Simulation summary

Within hybrid DFT (HSE06), a vacancy on the Ga sublattice adjacent to Mn replacing Ga (V_{Ga}–Mn_{Ga}) in wurtzite gallium nitride (charge -2, spin 3/2, about Cs symmetry, nucleus: Ga with 4 N at 1.92 to 1.96 Å, 3.17 Å from the atom with the most spin, mean of 2 alike) (remark: may be spin-contaminated; the isotropic part lacks core polarization) is found to have an isotropic hyperfine parameter a(⁶⁹Ga) of 48.7 MHz and a ⁶⁹Ga anisotropic hyperfine parameter b (A∥ = a + 2b) of 2.23 MHz.